According to rev-vdW-DF2, an As1 Sb1 Sn1 Zn1(112̄0) slab (R3m) (8.5 Å thick film) has a theoretical band gap of 0.24 eV. At the SevenNet-l3i5 (machine-learned potential) level, As2 Cu1 Mn1 Sr1 (I4̄m2) (remark: doubtful: it relaxed to a cell whose proportions differ from the given one's by over 8%; without LO-TO splitting) shows a highest Γ-point phonon frequency of 213 1/cm. At the optB88-vdW level, Fe5 Ni3 (C222) ((001) biaxial strain ε = +2% (a {110} plane of the underlying cubic structure)) shows a DOS within ~0.4 eV of E_F of 1.048 states/eV per atom, a spin polarization near the Fermi level of -39.77 % and a maximum local spin moment of 2.561 μB. At the DFT (PBE) level, a Ca1 Mn1 Si1(1 0 0) slab (P4/nmm) (5.8 Å thick film) shows a DOS within ~0.2 eV of E_F of 0.634 states/eV per atom, a spin polarization near the Fermi level of -1.55 % and a maximum local spin moment of 2.791 μB. According to DFT (PBE), a neutral N vacancy in Al2 C1 N1 Ti4 (P3̄m1) (simulation box of 32 atoms) has a DOS within ~0.4 eV of E_F of 0.547 states/eV per atom. At the rev-vdW-DF2 level, As on the Te site (site 1 of 5) in Mo3 Se3 Te5 W1 (P3m1) (1-in-15 replacement) shows an a-axis length of 3.430 angstrom, a cell length c of 27.27 angstrom, a mean dopant-site bond length (CN = 3) of 2.570 angstrom and a change in cell volume per atom of -1.297 %. According to r2SCAN meta-GGA, a Ca4 S5 Sr1(112̄0) slab (R3̄m) (4.0 Å thick film) has an electron affinity of 1.71 eV. According to revTPSS, Sn on the Sb site in As1 In4 P2 Sb1 (P4̄2m) (1-in-4 replacement) (remark: doubtful: it includes the strain energy of another functional's geometry) has a substitutional energy of 0.97 eV.